DFT results

orthorhombic KLaHf2O6 (Amm2), initial space group Amm2
functional: PBE0@PBE
theoretical smallest direct gap: 6.375 eV